Calculated properties

- cubic BaY2O4 [Fd-3m], Ca on the Ba site (CaBa), 1 in 8: DFT (r2SCAN) calculated widest gap near the Fermi level 3.960 eV, calculated gap between filled and empty levels 3.960 eV
- Y2Sb, (001) surface slab, about 8 Å thick: HSE12s density of states within about 0.2 eV of the Fermi level 0.763 states/eV per atom
- orthorhombic Ti3Mo2Pt(010) surface [Cmmm], 19.9 Å film: hybrid DFT (HSE06) (remark: doubtful: it includes the strain energy of another functional's geometry) surface energy 2.36 J/m²
- tetragonal LaIr2In2(100) surface [I4/mmm], 8.6 Å film: vdW-DF-cx work function 3.76 eV
- hexagonal Nb6FeAs2(10-10) surface [P-62m], 18.3 Å film: hybrid DFT (HSE06) work function 4.10 eV
- rhombohedral HgGa4As4S(11-20) surface [R3m], 8.0 Å film: HSEsol electron affinity 3.74 eV
- Y4RhNi [C2/c]: DFT (r2SCAN) volume 24.9 Å³ per atom
- monoclinic Cd2ZnTe3(010) surface [Cc], 13.5 Å film: WC electron affinity 3.90 eV